DFT results

the gas-phase reaction BiMe3 + HF → BiMe2F + CH4 was studied in transition-state theory on PBE0-D3(BJ) (remark: not checked against measurements; the barrier from the reactants' complex may be much higher), where its log10 of the rate per molecule in s⁻¹ at a co-reactant partial pressure of 100 Pa and 200 °C equals -6.9, its log10 of the rate per molecule in s⁻¹ at a co-reactant partial pressure of 100 Pa and 300 °C equals -5.1 and its log10 of the rate per molecule in s⁻¹ at a co-reactant partial pressure of 100 Pa and 400 °C equals -3.8.
Potassium substituting for zirconium in zirconium oxide (ZrO2) (Pca21, no. 29) (with the pure elements as reservoirs) was studied in rev-vdW-DF2 with HSE06 band edges (remark: not checked against measurements), where its defect formation energy with EF halfway between the VBM and CBM equals 7.59 eV and its favored charge state for the Fermi level at the gap center equals -3 e.
Within PBEsol + defect scattering theory, a hydrogen interstitial in gold (Au) (Fm-3m, no. 225) is found to have a residual resistivity per atomic percent in the dilute limit of 1.01 μΩ cm per at.%.
The reaction CH4(g) + H* → CH3* + H2(g) (exchange with a surface group; the two bonds swap partners) at a surface Si atom on H-covered 4H-SiC(0001) (0.98 nm² cell) was studied in RPBE//r²SCAN+rVV10 (remark: not checked against measurements), where its transition-state energy relative to the adsorbed state equals 3.68 eV, its transition state energy with respect to the isolated reactants equals 3.71 eV, its Ea,rev (from adsorbed products) equals 3.19 eV and its overall reaction barrier, maximum energy rise from any state to a subsequent state, including product desorption equals 3.71 eV.
Within transition-state theory on r²SCAN+rVV10, the reaction HfCl4 → HfCl3* + Cl* at a full inhibitor layer of butanethiol (bound by BuSH + OH* → C4H9S* + H2O; 5.6 per nm²), less one molecule per cell, on Cu2O(100) surface bearing 5.6 bridging OH groups per nm², representing the native oxide of copper (1.43 nm² cell, gas at 10 Pa) (remark: not checked against measurements; a product has no bond to the surface, and might desorb; a surface atom is drawn up, over an unknown barrier; from a constrained structure, not a true saddle; the top may be a constrained point on the way into the layer; with estimated vibrations) is found to have a lg(r_net / s⁻¹) per site, competing pathways excluded, T = 150 °C of -6.0, a lg(r_net / s⁻¹) per site, competing pathways excluded, T = 250 °C of -4.9 and a lg(r_net / s⁻¹) per site, competing pathways excluded, T = 350 °C of -4.2.
C11b MoSi2 with Mn substituted on Si sites at the (112)[1-10] symmetric tilt grain boundary (substituting for Si 2.8 Å from the boundary plane, one solute atom per 0.82 nm²) was studied in r2SCAN (remark: not checked against measurements), where its E_seg vs. substitutional solute in bulk MoSi2 (E_seg < 0: segregation favored) equals -0.35 eV.
Within B3LYP-D4/C-PCM with no outer waters, aqueous [CrOF4(H2O)] (distorted octahedral, singlet) is found to have an internuclear distance between the most positively charged H and the O bonded to it of 0.972 Å, a zero point energy EZP of 99.4 kJ/mol and a chromium coordination number (CN) of 6.
Within RPBE//rev-vdW-DF2, Ru(acac)3* on Ru(0001) with 13.2 Al* per nm² (1.59 nm² cell, acac: acetylacetonate) (remark: the same calculation in rev-vdW-DF2 missed its lab check on clean surfaces; the search may have missed a lower arrangement of the layer; it binds differently on the clean surface) is found to have a change in adsorbate binding energy from the clean surface (positive = weakened, negative = strengthened) of -0.73 eV.
Within B2GP-PLYP-D3(BJ)//ωB97X-D3(BJ), gaseous Zn(EtCp) (name: (ethylcyclopentadienyl)zinc) (remark: not checked against measurements) is found to have a VIE of 7.68 eV, an adiabatic IP of 7.35 eV, an EA_vert of 1.18 eV, an adiabatic electron affinity (anion is a weakly bound complex of fragments) of 1.88 eV and a vertical photodetachment energy of the anion (loosely associated fragments) of 2.72 eV.
the reaction Rh(C2H4)2(Cp)* → Rh(C2H4)(Cp)* + C2H4* on Al/Rh-terminated RhAl(110) was studied in RPBE//rev-vdW-DF2 (remark: only an estimate, as no saddle converged), where its transition-state energy relative to the gas-phase reactant equals 1.64 eV.
Within B2GP-PLYP-D3(BJ)//ωB97X-D3(BJ), gaseous RuF3⁺ (triplet, cation of: ruthenium trifluoride) (remark: a ground state's spin is unsure) is found to have an E_elec(S = 2) − E_elec(S = 1) of 0.02 eV.
Within RPBE ΔSCF on r²SCAN+rVV10 geometries, a surface Co atom (bonded to H and 7 Si; 0.6 Å below the adsorbate-free surface's top heavy atom) beside reacted H2S (split into SH (on Co and Si) and H (on Co)) on bare CoSi2(111), ending in a Si-Co-Si trilayer (coverage 0.91 per nm²) (remark: its lab check passed, but had no case like this; other products may be lower) is found to have a ΔBE(Co 2p3/2) vs. the substrate peak of -0.01 eV.